Simulation summary

a stack of MoS2, MoS2 and WS2 (bottom to top) in AbA BcB AbA stacking (sites lettered from the bottom, anions in capitals, strained to a common lattice) was studied in HSE06 on r2SCAN+rVV10 geometries (remark: not checked against measurements), where its projected weight of the lowest-energy conduction band state on layer 2 from the bottom equals 0.00 % and its projected weight of the lowest-energy conduction band state on layer 3 from the bottom equals 0.00 %.
Within rev-vdW-DF2 with spin-orbit coupling, a MoSe2/WSe2/WSe2 trilayer with AbA CaC AbA stacking (bottom to top) (sites lettered from the bottom, anions in capitals, strained to a common lattice) (remark: not checked against measurements) is found to have a projected weight of the lowest-energy conduction band state on layer 2 from the bottom of 47 % and a projected weight of the lowest-energy conduction band state on layer 3 from the bottom of 15 %.